Calculations on Ga2SnBi2 (I4/mmm) with r2SCAN+rVV10 yield a magnetic moment per atom of 0.00 μ_B/atom.

Calculations on Mg2In3Te4 (P-3m1) with r2SCAN+rVV10 yield a magnetic moment per atom of 0.00 μ_B/atom.

Calculations on Ga₂Ni₄Ge₅ (R3̄m) with r2SCAN yield a magnetic moment per atom of 0.00 μ_B/atom.

Calculations on Ag₅Os₆Re₃Hf₁₂ (Cmmm) with r2SCAN yield a magnetic moment per atom of 0.00 μ_B/atom.

With r2SCAN, we obtain for Co₄Fe₃Mn (Im3̄m) a magnetic moment per atom of 2.36 μ_B/atom.

Calculations on PdScLu (P6̄2m) with r2SCAN yield a magnetic moment per atom of 0.00 μ_B/atom.

With r2SCAN+rVV10, we obtain for CsTi2Bi2O (P4/mmm) (remark: the magnetic order is undecided) a magnetic moment per atom of 0.00 μ_B/atom.

With r2SCAN+rVV10, we obtain for Al₄CdAs₂S₄ (C222) a magnetic moment per atom of 0.00 μ_B/atom.

With PBEsol, we obtain for SnZnF₄ (C2/c) a magnetic moment per atom of 0.00 μ_B/atom.

With r2SCAN, we obtain for Pt₃Ti₂Sc₃ (P6₃/mcm) a magnetic moment per atom of 0.28 μ_B/atom.

Calculations on BiNaKS₂ (P1̄) with r2SCAN+rVV10 yield a magnetic moment per atom of 0.00 μ_B/atom.

With r2SCAN, we obtain for CdDyCsSe₃ (Cmcm) (remark: 4f moments left out) a magnetic moment per atom of 0.00 μ_B/atom.

With PBEsol, we obtain for Zr₃MgYN₅ (C2/m) a magnetic moment per atom of 0.00 μ_B/atom.

With r2SCAN, we obtain for Zn₃Y (Pnma) a magnetic moment per atom of 0.00 μ_B/atom.

With r2SCAN+rVV10, we obtain for Hf2GeTe2 (P-3c1) a magnetic moment per atom of 0.00 μ_B/atom.

Calculations on ZnTa₂C (P3̄m1) with PBEsol yield a magnetic moment per atom of 0.00 μ_B/atom.

With r2SCAN, we obtain for In2GaAlAs4 (I-4) a magnetic moment per atom of 0.00 μ_B/atom.

With HSE06, we obtain for Mo₆RhLi₁₁O₂₄ (P1) (remark: the magnetic order is undecided) a magnetic moment per atom of 0.05 μ_B/atom.

Calculations on Sn₁₂Au₁₁ReMg₆Sc₆ (Pm) with r2SCAN yield a magnetic moment per atom of 0.00 μ_B/atom.

With r2SCAN, we obtain for Ba4Ir6O19 (I23) a magnetic moment per atom of 0.00 μ_B/atom.

Calculations on Hf₂ThS₆ (P3̄1m) with r2SCAN+D4 yield a magnetic moment per atom of 0.00 μ_B/atom.

With r2SCAN, we obtain for η2-AlCu (C2/m) a magnetic moment per atom of 0.00 μ_B/atom.

Calculations on Rb6Cu3MnTa2Se4S8 (Fddd) with r2SCAN (remark: the magnetic order is undecided) yield a magnetic moment per atom of 0.00 μ_B/atom.

Calculations on RhPtLiO₄ (P4₁22) with r2SCAN yield a magnetic moment per atom of 0.00 μ_B/atom.

With r2SCAN, we obtain for Cu₄Pd₁₀Ta (Immm) a magnetic moment per atom of 0.00 μ_B/atom.

Calculations on In2SeS2 (Pbcn) with PBEsol yield a magnetic moment per atom of 0.00 μ_B/atom.

With r2SCAN, we obtain for W₂NbB (Pmmn) a magnetic moment per atom of 0.00 μ_B/atom.

With r2SCAN, we obtain for HfSc₂CO₂ (P6₃/mmc) a magnetic moment per atom of 0.00 μ_B/atom.

With r2SCAN, we obtain for Co₃Ni₅O₁₆ (R3̄m) (remark: the magnetic order is undecided) a magnetic moment per atom of 0.12 μ_B/atom.

With r2SCAN, we obtain for CaLa2ZrO6 (P21/c) a magnetic moment per atom of 0.00 μ_B/atom.

Calculations on Nb₄GdSe₈ (P6₃/mmc) with r2SCAN (remark: the magnetic order is undecided) yield a magnetic moment per atom of 0.60 μ_B/atom.

Calculations on Mo₄Ni₃O₁₅ (Cc) with r2SCAN+U+rVV10 yield a magnetic moment per atom of 0.00 μ_B/atom.